Simulation summary

O2I in P21/c by LDA -> computed widest band gap in the vicinity of the Fermi level 1.401 eV, computed occupied-unoccupied gap 1.401 eV
Sr2LuNbO6 in P2_1/c, (010) surface plane, 8.7 Å thick film by PBEsol -> EA 2.75 eV
4H-silicon carbide by r2SCAN50 -> computed widest band gap in the vicinity of the Fermi level 5.801 eV, computed occupied-unoccupied gap 5.801 eV; vs expt.: band gap 3.26 eV (4H, below 5 K)
Be2Zn3SSe4 in I-4m2 by PBEsol -> Debye temperature ΘD from the average sound velocity 340.6 K